{"compound": "AsTaTe4", "space_group": "Cmmm", "system": "pressure: 2 GPa", "method": "PBE", "volume [Å³ per atom]": 30.1}
{"compound": "Al3BN4", "space_group": "Pm", "method": "LAK", "hole mass (harmonic mean over directions) [m_e]": 0.843}